Calculated properties

amorphous gallium zinc oxide with an atomic Ga:Zn ratio of 1:1, Ga atom (bonded to 5 O; 3.92 Å from the defect) at interstitial H (charge +1; as a hydroxyl; nearest metals Zn at 2.3 Å, Zn at 2.4 Å, Zn at 2.4 Å, Zn at 2.6 Å and Ga at 3.6 Å) / LAK on r²SCAN geometries (remark: such values missed their lab check; a learned potential made the glass) / NQCC C_Q for Ga-71 -17.3 MHz
amorphous 3:1:2 indium-gallium-zinc oxide, Ga atom (bonded to 4 O; 2.27 Å from the defect) at interstitial H (charge -1; as a hydroxyl; nearest metals Ga at 2.3 Å, Zn at 2.6 Å, In at 2.7 Å, Ga at 2.8 Å and In at 2.8 Å) / HSE06 on r²SCAN geometries (remark: such values missed their lab check; a learned potential made the glass; it may ionize in a larger cell; metals trap two of the electrons, and in HSE06 such forms are almost never as stable as charge +1; the sign means little, as η is near 1) / NQCC C_Q for Ga-71 13.5 MHz
amorphous indium gallium oxide with an atomic In:Ga ratio of 1:5, Ga atom (bonded to 5 O; to 4 O without the defect; 3.73 Å from the defect) at interstitial H (charge +1; as a hydroxyl; nearest metals Ga at 2.3 Å, Ga at 2.6 Å, Ga at 2.8 Å, Ga at 2.8 Å and Ga at 2.8 Å) / HSE06 on r²SCAN geometries (remark: such values missed their lab check; a learned potential made the glass; the sign means little, as η is near 1) / NQCC C_Q for Ga-71 -16.1 MHz
amorphous indium gallium oxide with an atomic In:Ga ratio of 1:1, Ga atom (bonded to 5 O; 3.81 Å from the defect) at an O vacancy (charge 0; the missing O was bonded to 3 Ga; nearest metals Ga at 1.4 Å, Ga at 1.9 Å, Ga at 2.3 Å, In at 3.4 Å and Ga at 3.7 Å) / LAK on r²SCAN geometries (remark: such values missed their lab check; a learned potential made the glass) / NQCC C_Q for Ga-71 9.1 MHz
InGaZnO4 in the amorphous state, Ga atom (bonded to 4 O; 2.59 Å from the defect) at an O vacancy holding one H (charge -1; as H on metal; the missing O was bonded to 1 In, 1 Ga and 1 Zn; nearest metals Zn at 1.7 Å, In at 1.9 Å, Ga at 2.3 Å, Ga at 2.6 Å and Ga at 3.1 Å) / r²SCAN (remark: such values missed their lab check; a learned potential made the glass; it may ionize in a larger cell; metals trap two of the electrons, and in HSE06 such forms are almost never as stable as charge +1) / NQCC C_Q for Ga-71 -19.2 MHz / η (EFG) 0.58
amorphous In-Ga oxide (In:Ga = 1:2), Ga atom (bonded to 4 O; 2.33 Å from the defect) at interstitial H (charge -1; as H on metal; nearest metals In at 1.8 Å, Ga at 2.3 Å, Ga at 2.5 Å, In at 3.0 Å and In at 3.1 Å) / LAK on r²SCAN geometries (remark: such values missed their lab check; a learned potential made the glass; usually not the lowest form at this charge) / NQCC C_Q for Ga-71 14.5 MHz
amorphous gallium zinc oxide with an atomic Ga:Zn ratio of 5:1, Ga atom (bonded to 4 O at 1.81 to 1.87 Å), melt-quench model no. 8, without defects / LAK on r²SCAN geometries (remark: such values missed their lab check; a learned potential made the glass) / NQCC C_Q for Ga-71 12.2 MHz
amorphous Ga2O3, Ga atom (bonded to 5 O at 1.87 to 2.09 Å), defect-free, quenched sample 5 / LAK on r²SCAN geometries (remark: such values missed their lab check; a learned potential made the glass) / NQCC C_Q for Ga-71 -14.1 MHz
amorphous 1:4:1 indium-gallium-zinc oxide, Ga atom (bonded to 4 O; 2.31 Å from the defect) at interstitial H (charge +1; as a hydroxyl; nearest metals Ga at 2.3 Å, Zn at 2.3 Å, Ga at 2.4 Å, Ga at 2.5 Å and In at 2.8 Å) / LAK on r²SCAN geometries (remark: such values missed their lab check; a learned potential made the glass) / NQCC C_Q for Ga-71 -14.5 MHz
amorphous In-Ga-Zn oxide (In:Ga:Zn = 2:1:1), Ga atom (neighbours O at 1.80, 1.83, 1.86 and 1.87 Å; nearest metal Zn at 3.13 Å; 2.27 Å from the defect) at interstitial H (charge +1; as a hydroxyl; nearest metals Ga at 2.3 Å, In at 2.6 Å, In at 2.8 Å, Ga at 3.1 Å and In at 3.2 Å) / LAK on r²SCAN geometries (remark: such values missed their lab check; a learned potential made the glass; includes a lasting rearrangement of the glass) / NQCC C_Q for Ga-71 15.0 MHz / η (EFG) 0.05
amorphous 2:3:1 indium-gallium-zinc oxide, Ga atom (bonded to 4 O; 3.38 Å from the defect) at interstitial H (charge -1; as H on metal; nearest metals Ga at 1.5 Å, Ga at 2.5 Å, Ga at 2.7 Å, In at 2.9 Å and In at 3.2 Å) / r²SCAN (remark: such values missed their lab check; a learned potential made the glass; usually not the lowest form at this charge) / NQCC C_Q for Ga-71 20.4 MHz / η (EFG) 0.42
amorphous 4:1:1 indium-gallium-zinc oxide, Ga atom (bonded to 5 O; 3.85 Å from the defect) at interstitial H (charge +1; as a hydroxyl; nearest metals In at 2.5 Å, In at 2.6 Å, In at 2.6 Å, In at 2.7 Å and Ga at 2.8 Å) / r²SCAN (remark: such values missed their lab check; a learned potential made the glass; the sign means little, as η is near 1) / NQCC C_Q for Ga-71 -11.7 MHz / η (EFG) 0.92